{"compound": "α-cristobalite SiO2(101) with 4.9 single silanols per nm²", "system": "etch step (*CH2)(*O)2SiF + CH3F(g) → (*CH2)(*O)SiF2 + *OCH3 (CH3F breaking the Si-O back bond; CH2 in place of one of the site's O neighbours), 1.63 nm² cell", "method": "r2SCAN+rVV10", "ΔZPE‡ (relative to the adsorbed state) [eV]": -0.05, "ZPE correction to the transition-state energy relative to the separated reactants [eV]": -0.01, "change in zero-point energy upon adsorption, before reaction [eV]": 0.04, "ZPE correction to the reaction energy (separated reactants → product) [eV]": 0.11}